formula; space group; functional; fraction of incident sunlight absorbed by an opaque specimen [%]; luminous transmittance of a 10 nm thick film [%]; spectral width of the indefinite-permittivity range [eV]; average interband contribution to Im(ε) in the 800–2500 nm range
CuGaO2; I-42d; r2SCAN; 84; 85; 0.00; 5.6
CdSnAsP; R3m, rhombohedral; r²SCAN+rVV10; 65; 47; 0.00; 4.0
La2BiN; P4/nmm, tetragonal; r²SCAN+rVV10; 64; 38; 0.00; 5.4
Ba2ZnGe2; C2/m; r2SCAN; 51; 20; 0.00; 13
HfMoC2; R3m, rhombohedral; r2SCAN; 51; 15; 0.00; 7.1